Calculations on Bi substituting for Se (site 2 of 2) in Sc2BaSe4O12 in P-1, no. 2 (1 out of 8) with vdW-DF-C09 yield a theoretical widest DOS gap near the Fermi level EF of 3.827 eV and a theoretical energy separation between the highest filled and lowest empty states of 0.184 eV. With DFT (PBEsol), we obtain for Ba3AsPS8 in P3m1 a photon energy at which the absorption coefficient reaches 10 μm⁻¹ of 2.900 eV, a R(589 nm) of 22.27 %, a n(589 nm) of 2.782, a k at 589 nm of 0.111, a n(193 nm) of 2.105 and a k at 193 nm of 1.946.